Au3Mo7PdTa in C2/m was studied in r2SCAN meta-GGA, where its shear modulus equals 76 GPa and its elastic modulus equals 205 GPa. Within the study of a defect in HSE06 (with r²SCAN+rVV10's lattice and size correction), a vacancy on the selenium sublattice (V(Se)) in Cu2MgSe4Si in Pmn21 is found to have an acceptor transition level of the defect above the valence band maximum (HSE06) of 1.72 eV and a depth of the deepest anion vacancy level from the nearest band edge (HSE06) of 0.50 eV. PtCuZn2 in I4/mmm was studied in r2SCAN meta-GGA, where its ΔE_f equals -0.40 eV atom⁻¹. Within HSE06 hybrid DFT, AsFO2 in Cc is found to have a theoretical minimum direct band gap of 3.42 eV and a theoretical SOC-corrected band gap of 3.39 eV. A niobium substitutional on hafnium (Nb(Hf)) in Hf3O8Sn in Pmmm was studied in the study of a defect in HSE06 (on r²SCAN's structures), where its E_C − E_D of the dopant (HSE06) equals 0.91 eV and its HSE06-calculated depth ΔE of the deepest defect level from the closer of E_c and E_v equals 0.91 eV. the Ir2Os (0001) surface in P3112 was studied in r²SCAN+rVV10, where its surface energy equals 3.18 J/m^2. Within r2SCAN meta-GGA, Bi7K3Ni6Sc6Se3SrY2 in R3m is found to have a net magnetization of 0.00 Bohr magnetons per atom. Within r²SCAN+rVV10, the (11-28) surface of WMoSe2S2 in P-6m2 is found to have a surface energy of 1.19 J/m^2.